Calculated properties

compound & space group & system & method & remark & result \\
\hline
rhombohedral RhNi$_3$MnMg$_3$ & R-3m & - & r²SCAN & - & ρ$_{calc}$ 6.22 g/cc; decomposition energy (negative if stable) 66 meV atom⁻¹; cohesive energy 3.70 eV/atom; N(E$_F$) 0.38 per eV per atom \\
cubic V$_4$Mn$_3$LaO$_{12}$ & Im-3 & - & r2SCAN+U & - & ρ$_{calc}$ 5.54 g/cc; decomposition energy (negative if stable) 27 meV atom⁻¹ \\
rhombohedral SnSr$_4$Te$_4$Se & R3m & - & HSE06+D3 & - & net spin moment 0.00 μB/atom \\
hexagonal SnMn$_3$Ti$_3$Ge$_2$ & P-62m & - & r²SCAN & - & B$_0$ 105 GPa \\
Sc4MoN4 & P4/nmm & - & r²SCAN & the magnetic order is undecided & maximum local magnetic moment 0.22 μ_B; μ_0M_s 0.03 T; absolute DOS spin polarization at E$_F$ 10 %; energy by which FM order is favored over the best competing order 0.0 meV per magnetic atom \\
L12-ordered Pd$_3$Ni & - & double counting: fixed, bands: r2scan, kelvin: 600 & r2SCAN+DMFT at 600 K with a fixed double counting, paramagnetic & - & band gap of the paramagnetic state from DMFT 0.0 eV; max. long-lived local moment m$_z$ (DMFT, PM phase) 0.72 μ_B; largest instantaneous local magnetic moment along one axis from DMFT 1.04 μ_B \\
monoclinic VBiO$_3$ & P2$_1$/c & - & r2SCAN+U & - & computed E$_g$^dir 1.30 eV \\
Cu3Mn3O8 & P43212 & - & r2SCAN+rVV10 & - & cell volume per atom 9.9 Å³/atom \\
trigonal Ru$_2$SrO$_6$ & P-31m & - & r²SCAN & - & G-modulus 43 GPa; elastic modulus 113 GPa \\
tetragonal FeLi$_2$F$_4$ & P4$_2$/mnm & - & r2SCAN+U & - & cell volume per atom 12.9 Å³/atom \\
tetragonal Au$_4$Nb & I4/mmm & - & r²SCAN & - & ρ$_{calc}$ 16.70 g/cc; cohesive energy 4.12 eV/atom; N(E$_F$) 0.472 per eV per atom \\
monoclinic TiAsO$_3$ & P2$_1$/c & - & r2SCAN+U+rVV10 & - & computed bandgap energy 1.43 eV \\
tetragonal Cd$_4$Rb$_3$P$_2$F$_5$ & I4/mmm & - & r²SCAN & - & net spin moment 0.00 μB/atom \\
Cu$_{2}$PtRuO$_{5}$ & No. 10 & - & r²SCAN & - & cell volume per atom 11.2 Å³/atom \\
rhombohedral nickel stannate (NiSnO$_3$) & R-3 & - & r2SCAN+U & - & maximum local magnetic moment 1.71 μ_B; μ_0M_s 0.00 T; energy by which FM order is favored over the best competing order -2 meV per magnetic atom \\
trigonal Sn$_2$PtMg & P-3m1 & - & r²SCAN & - & ρ$_{calc}$ 7.73 g/cc; decomposition energy (negative if stable) 123 meV atom⁻¹; cohesive energy 3.90 eV/atom; N(E$_F$) 0.39 per eV per atom \\